First-principles data

According to DFT (LDA), a (111)-oriented surface of YPb₃ (Pm-3m, cubic) (17.0 Å thick) (remark: doubtful) has a density of states within about 0.2 eV of the Fermi level of 0.746 states/eV per atom.
According to MACE-MPA-0+D3(BJ) (machine-learned potential), a 2D slab of ordered GaTe₀.₂₅Se₀.₇₅ (Cm, monoclinic) (1-layer) has a formation energy of -0.46 eV per atom.